Computed values

| compound | case | method | remark | energy relative to the polar orthorhombic Pca2_1 phase [meV per formula unit] |
|---|---|---|---|---|
| antipolar orthorhombic (Pbca) Hf0.5Zr0.5O2 with Al on 12.5% of the cation sites, Si on 6.25% of the cation sites and compensating vacancies on 3.12% of the O sites | stress-free, one quasi-random Hf13Zr13Al4Si2O62 cell | DFT-LDA | not checked against measurements; the polar phase is strongly distorted | -21.6 |